DFT results

ThTe(100)/SrBi2Ta2O9(100)
functional: r2SCAN+rVV10
closest atomic contact across the interface: 2.17 Å
interface dipole barrier: 1.40 eV

Au(100)/NaF(100)
functional: r2SCAN+rVV10
closest atomic contact across the interface: 2.85 Å
interface dipole barrier: 0.736 eV